According to r2SCAN+rVV10, hexagonal La(0001) covered by orthorhombic Ag$_{3}$Sn(001) has a work of separation of 2.10 J m-2, a shortest distance across the interface of 2.99 angstrom and a work function difference (Ag$_{3}$Sn minus La) of 1.08 eV.
According to r2SCAN+rVV10, tetragonal PbClF(001) covered by tetragonal CaO$_{2}$(001) has a work of separation of 0.29 J m-2, a shortest distance across the interface of 2.84 angstrom and an interfacial dipole of -0.17 eV.
According to r2SCAN+rVV10, CuZn(110) deposited on RhSi(001) has a work of separation of 2.62 J m-2, a work of adhesion (capped at twice the metal surface energy) of 2.62 J m-2, a Young contact angle θ$_{Y}$ of 52 ° and an interfacial distance of 1.97 angstrom.
According to r2SCAN+rVV10, orthorhombic BaSiO$_{3}$(001) covered by cubic BaZrO$_{3}$(110) has a work of separation of 0.78 J m-2, a shortest distance across the interface of 2.27 angstrom and an interfacial dipole of 1.33 eV.